compound & method & remark & result \\
\hline
crystalline MoNbN$_{2}$–amorphous ZrO$_{2}$ interface, interfacial oxygen 4.5 nm⁻² & DFT-r2SCAN & a learned potential made the glass & Φ$_{m}$,vac (separated metal slab) 6.061 eV \\
Mn–amorphous HfO$_{2}$ interface & DFT-r2SCAN & a learned potential made the glass & Φ$_{m}$,vac (separated metal slab) 4.330 eV; W$_{sep}$ (unrelaxed) 3.119 J/m² \\
largely disordered Tl–amorphous Al$_{2}$O$_{3}$ interface, interfacial oxygen 2 nm⁻² & DFT-r2SCAN & a learned potential made the glass & Φ$_{m}$,vac (separated metal slab) 4.001 eV; W$_{sep}$ (unrelaxed) 1.527 J/m² \\
InNi–amorphous HfO$_{2}$ interface & DFT-r2SCAN & a learned potential made the glass & Φ$_{m}$,vac (separated metal slab) 4.127 eV; W$_{sep}$ (unrelaxed) 0.588 J/m² \\
Ir$_{3}$Ru–amorphous Al$_{2}$O$_{3}$ interface & DFT-r2SCAN & a learned potential made the glass & Φ$_{m}$,vac (separated metal slab) 4.954 eV; W$_{sep}$ (unrelaxed) 1.555 J/m² \\
crystalline Mo3Ti on amorphous ZrO2 with 7 O/nm² between them & DFT-r2SCAN & a learned potential made the glass & Φ$_{m}$,vac (separated metal slab) 5.187 eV; W$_{sep}$ (unrelaxed) 2.310 J/m² \\
NbSc–amorphous Al$_{2}$O$_{3}$ interface & DFT-r2SCAN & a learned potential made the glass & Φ$_{m}$,vac (separated metal slab) 3.049 eV; W$_{sep}$ (unrelaxed) 3.936 J/m² \\
largely disordered IrZr–amorphous Al$_{2}$O$_{3}$ interface, interfacial oxygen 4.5 nm⁻² & DFT-r2SCAN & a learned potential made the glass & Φ$_{m}$,vac (separated metal slab) 3.777 eV \\
crystalline W–amorphous Al$_{2}$O$_{3}$ interface, interfacial oxygen 7 nm⁻² & DFT-r2SCAN & a learned potential made the glass & Φ$_{m}$,vac (separated metal slab) 5.324 eV; W$_{sep}$ (unrelaxed) 1.674 J/m² \\
CrHf–amorphous HfSiO$_{4}$ interface & DFT-r2SCAN & a learned potential made the glass & Φ$_{m}$,vac (separated metal slab) 3.428 eV; W$_{sep}$ (unrelaxed) 2.512 J/m² \\
Ti$_{3}$Pt–amorphous Al$_{2}$O$_{3}$ interface & DFT-r2SCAN & a learned potential made the glass & Φ$_{m}$,vac (separated metal slab) 3.629 eV; W$_{sep}$ (unrelaxed) 3.520 J/m² \\
crystalline Cu$_{3}$Ti–amorphous HfO$_{2}$ interface & DFT-r2SCAN & a learned potential made the glass & Φ$_{m}$,vac (separated metal slab) 3.955 eV; W$_{sep}$ (unrelaxed) 2.716 J/m² \\
W$_{3}$Hf–amorphous HfO$_{2}$ interface & DFT-r2SCAN & a learned potential made the glass & Φ$_{m}$,vac (separated metal slab) 3.724 eV; W$_{sep}$ (unrelaxed) 3.486 J/m² \\
crystalline Nb$_{3}$Re–amorphous ZrO$_{2}$ interface, interfacial oxygen 4.5 nm⁻² & DFT-r2SCAN & a learned potential made the glass & Φ$_{m}$,vac (separated metal slab) 4.946 eV; W$_{sep}$ (unrelaxed) 3.348 J/m² \\
crystalline Al on amorphous ZrO2 & DFT-r2SCAN & a learned potential made the glass & Φ$_{m}$,vac (separated metal slab) 4.173 eV; W$_{sep}$ (unrelaxed) 2.433 J/m² \\
crystalline V–amorphous Al$_{2}$O$_{3}$ interface, interfacial oxygen 2 nm⁻² & DFT-r2SCAN & a learned potential made the glass & Φ$_{m}$,vac (separated metal slab) 4.656 eV; W$_{sep}$ (unrelaxed) 3.291 J/m² \\
Ti$_{3}$In–amorphous HfSiO$_{4}$ interface & DFT-r2SCAN & a learned potential made the glass & Φ$_{m}$,vac (separated metal slab) 3.834 eV; W$_{sep}$ (unrelaxed) 1.332 J/m² \\
Re$_{3}$La–amorphous Al$_{2}$O$_{3}$ interface & DFT-r2SCAN & a learned potential made the glass & Φ$_{m}$,vac (separated metal slab) 2.598 eV; W$_{sep}$ (unrelaxed) 2.482 J/m² \\
crystalline CrRu on amorphous ZrO2 with 4.5 O/nm² between them & DFT-r2SCAN & a learned potential made the glass & Φ$_{m}$,vac (separated metal slab) 5.337 eV; W$_{sep}$ (unrelaxed) 2.491 J/m² \\
crystalline HfZrC2 on amorphous HfO2 & DFT-r2SCAN & a learned potential made the glass & Φ$_{m}$,vac (separated metal slab) 3.899 eV; W$_{sep}$ (unrelaxed) 2.117 J/m² \\
largely disordered Tl$_{3}$Ag–amorphous ZrO$_{2}$ interface & DFT-r2SCAN & a learned potential made the glass & Φ$_{m}$,vac (separated metal slab) 3.565 eV; W$_{sep}$ (unrelaxed) 0.260 J/m² \\
Pb3Sc on amorphous Al2O3 & DFT-r2SCAN & a learned potential made the glass & Φ$_{m}$,vac (separated metal slab) 3.596 eV; W$_{sep}$ (unrelaxed) 0.903 J/m² \\
crystalline NbTaN2 on amorphous HfO2 & DFT-r2SCAN & a learned potential made the glass & Φ$_{m}$,vac (separated metal slab) 2.970 eV; W$_{sep}$ (unrelaxed) 2.530 J/m² \\
largely disordered La$_{3}$Ru–amorphous HfSiO$_{4}$ interface, interfacial oxygen 7 nm⁻² & DFT-r2SCAN & a learned potential made the glass & Φ$_{m}$,vac (separated metal slab) 2.598 eV \\
crystalline PdV–amorphous ZrO$_{2}$ interface, interfacial oxygen 2 nm⁻² & DFT-r2SCAN & a learned potential made the glass & Φ$_{m}$,vac (separated metal slab) 4.799 eV; W$_{sep}$ (unrelaxed) 2.987 J/m² \\
crystalline HfTiC$_{2}$–amorphous Al$_{2}$O$_{3}$ interface, interfacial oxygen 2 nm⁻² & DFT-r2SCAN & a learned potential made the glass & Φ$_{m}$,vac (separated metal slab) 4.611 eV; W$_{sep}$ (unrelaxed) 3.458 J/m² \\
crystalline Ti$_{3}$VC$_{4}$–amorphous Al$_{2}$O$_{3}$ interface, interfacial oxygen 4.5 nm⁻² & DFT-r2SCAN & a learned potential made the glass & Φ$_{m}$,vac (separated metal slab) 4.617 eV \\
crystalline Ru$_{3}$Cd–amorphous HfO$_{2}$ interface, interfacial oxygen 4.5 nm⁻² & DFT-r2SCAN & a learned potential made the glass & Φ$_{m}$,vac (separated metal slab) 5.427 eV; W$_{sep}$ (unrelaxed) 1.912 J/m² \\
crystalline TaZrC2 on amorphous ZrO2 with 2 O/nm² between them & DFT-r2SCAN & a learned potential made the glass & Φ$_{m}$,vac (separated metal slab) 5.374 eV; W$_{sep}$ (unrelaxed) 3.778 J/m² \\
crystalline MoN–amorphous HfO$_{2}$ interface, interfacial oxygen 4.5 nm⁻² & DFT-r2SCAN & a learned potential made the glass & Φ$_{m}$,vac (separated metal slab) 5.768 eV \\
largely disordered AlPt–amorphous ZrO$_{2}$ interface & DFT-r2SCAN & a learned potential made the glass & Φ$_{m}$,vac (separated metal slab) 4.468 eV; W$_{sep}$ (unrelaxed) 2.783 J/m² \\
crystalline Mo$_{3}$Nb–amorphous HfO$_{2}$ interface, interfacial oxygen 4.5 nm⁻² & DFT-r2SCAN & a learned potential made the glass & Φ$_{m}$,vac (separated metal slab) 4.854 eV; W$_{sep}$ (unrelaxed) 3.238 J/m² \\